crystal, system, functional, remark, result
clean (10-10) facet of Ru, "reaction [C5H14NSi]* + Ru(EtCp)2 → EtCp* + [C5H14NSi]Ru(EtCp)* (Ru(EtCp)2 = bis(ethylcyclopentadienyl)ruthenium) at a full inhibitor layer of (dimethylamino)trimethylsilane (bound by SiMe3(NMe2) → SiC5H14N* + ½ H2; 2.2 per nm²), 0.92 nm² cell, gas at 10 Pa", transition-state theory on rev-vdW-DF2//r²SCAN+rVV10, "not checked against measurements; from a constrained structure, not a true saddle; its electronic state is in doubt; r2SCAN+rVV10's magnetism here may be an artefact; with estimated vibrations", "log10 of the first-order rate constant for reaction of the adsorbed species, in s⁻¹, at 250 °C -30.4"
bare W(110), "reaction HfCl4 → HfCl3* + Cl* at a full inhibitor layer of acetone (bound by acetone → C3H5O* + ½ H2; 4.7 per nm²), 1.48 nm² cell", optB88-vdW//r²SCAN+rVV10, not checked against measurements, "reaction energy before product desorption, relative to the separated reactants -0.27 eV"
clean TiN (100) facet, "reaction 2 CH3SO3* → C2H6SO3* + SO3* at a full inhibitor layer of methanesulfonic acid (bound by MeSO3H → CH3SO3* + ½ H2; 5.6 per nm²), 1.78 nm² cell", r²SCAN+rVV10, -, partial charge of the reacting Ti atom at the transition state from Bader analysis 1.99 e; partial charge of the reacting C atom at the transition state from Bader analysis 0.16 e; partial charge of the reacting S atom at the transition state from Bader analysis 2.73 e
a-HfO2 substrate with 6.7 OH per nm² after the Ru(DMBD)(CO)3 precursor has reacted to give surface-bound Ru(DMBD)(CO)2 and free CO, "H2 adsorbed, 1.19 nm² cell", ωB97M-V//r²SCAN+rVV10, not checked against measurements; one patch of a glass that a learned potential made; the precursor's own reaction is doubtful, "adsorption energy of the intact molecule, negative when bound -0.12 eV"
clean (110) facet of Mo, "MoCl5 adsorbed on a full inhibitor layer of (dimethylamino)dimethyl(3,3,3-trifluoropropyl)silane (bound by SiMe2(C2H4CF3)(NMe2) → SiC7H15NF3* + ½ H2; 2.0 per nm²), less one molecule per cell,, 1.54 nm² cell", transition-state theory on rev-vdW-DF2//r²SCAN+rVV10, not checked against measurements; its electronic state is in doubt; with estimated vibrations, Arrhenius parameter Ea of molecular desorption at 400 °C 6.20 eV; log10 of the molecular desorption rate constant in s⁻¹ at 250 °C -41.7; log10 of the molecular desorption rate constant in s⁻¹ at 400 °C -28.3; log10 of the molecular desorption rate constant in s⁻¹ at 550 °C -19.9
"methylated amorphous SiO2 (a model of SiOCH), with 2.8 Si-CH3 and 1.4 OH per nm²", "reaction O-H* + NiCp2 → O-Ni(C5H5)* + CpH (NiCp2 = bis(cyclopentadienyl)nickel) at a full inhibitor layer of (dimethylamino)trimethylsilane (bound by SiMe3(NMe2) + H* → SiC3H9* + C2H7N; 0.7 per nm²), 1.45 nm² cell, gas at 10 Pa", transition-state theory on HSE06-D3(BJ)//r²SCAN+rVV10, not checked against measurements; one patch of a glass that a learned potential made; the slab may have a lower form; with estimated vibrations, "log₁₀ of the net reaction rate per surface site (s⁻¹) at 150 °C, side reactions ignored -13.7; log₁₀ of the net reaction rate per surface site (s⁻¹) at 250 °C, side reactions ignored -11.2; log₁₀ of the net reaction rate per surface site (s⁻¹) at 350 °C, side reactions ignored -9.5"
clean (111) facet of Cu, "(tert-butylimido)tris(dimethylamido)tantalum adsorbed on a full inhibitor layer of aniline (bound by aniline → C6H6N* + ½ H2; 5.4 per nm²), 1.48 nm² cell", transition-state theory on optB88-vdW//r²SCAN+rVV10, not checked against measurements; with estimated vibrations, log10 of the molecular desorption rate constant in s⁻¹ at 150 °C 10.0; log10 of the molecular desorption rate constant in s⁻¹ at 250 °C 11.9